First-principles data

compound & symmetry & case & theory & result \\
\hline
BaFeS2O8 & P-3m1 & under uniaxial strain of +1.5% in the [0001] direction & HSE06 hybrid DFT & net magnetic moment μ 0.33 μB/atom \\
YTaN2O & Pmc21 & at 20 GPa & SOGGA & electron effective mass 0.36 m₀ \\
CeCoSb2 & P4/nmm & (110) plane strained biaxially by +1.6% & r2SCAN meta-GGA & net magnetic moment μ 0.42 μB/atom \\
Heusler FeCo2Ge & Fm-3m & (001) plane strained biaxially by -1% & DFT (PBEsol) & ρ 9.108 g cm⁻³; avg. NN distance rNN 2.444 angstrom; shortest center-to-vertex distance in the Co coordination polyhedron 2.444 angstrom; distance from cobalt to the furthest atom in its first coordination sphere 2.444 angstrom; strain component in the direction normal to (001) 1.702 % \\
α-manganous sulfate & - & sheared by +4.5% between the [010] and [100] axes & DFT (PBEsol) & net magnetic moment μ 0.83 μB/atom \\
orthorhombic beryllium silicon nitride & - & (001) plane strained biaxially by +0.75% & HSE06 hybrid DFT & calculated energy band gap 6.53 eV \\
LuRu2GeC & Cmcm & - & PET-OMat-S (machine-learned potential) & compression modulus 169 GPa \\
Sn2MnTe2F2 & P-4m2 & - & r2SCAN meta-GGA & harmonic mean of the directional hole effective masses 0.479 m₀; highest spin moment of any atom 4.385 μB \\
Zr6CoSe2 & P-62m & - & SevenNet-l3i5 (machine-learned potential) & elastic stiffness constant C44 44.31 GPa; VRH Poisson's ratio 0.343; longitudinal sound velocity vl (polycrystalline) 4.554 km s⁻¹; speed of sound (shear waves, polycrystal) 2.226 km s⁻¹; θD from the mean sound velocity 276.3 K \\
Cs2CaZn2S4 & C2/m & - & HSE06 hybrid DFT & volume 27.0 Å³ per atom \\
Zr4Ir2Co & R-3m & +1% biaxial strain in the (0001) plane & DFT (PBEsol) & density of states within about 0.2 eV of the Fermi energy 0.720 states/eV per atom; spin polarization ratio near the Fermi energy 20.13 %; highest spin moment of any atom 0.926 μB; E_strain 1.850 meV per atom; mean in-plane stress σ∥ (positive = tensile) 1.685 GPa \\
TiAuAl & P63/mmc & -1.5% biaxial strain in the (10-10) plane & HSE06 hybrid DFT & volume 15.9 Å³ per atom \\